Compound; Case; Functional; Remark; Tensile surface stress along the 5.08 Å in-plane lattice vector (compression negative) [N/m]; Surface stress component perpendicular to the 5.08 Å axis (positive in tension) [N/m]; Absolute shear surface stress along the 5.08 Å lattice vector [N/m]
a free-standing (112) film of 5 cation layers cut from tetragonal (P42/nmc) ZrO2; indexed on a 3.6 × 3.6 × 5.2 Å cell, bare, held to its symmetry; r2SCAN+rVV10; "not checked against measurements; keeps its phase only while its symmetry is held"; -1.35; 5.28; 0.02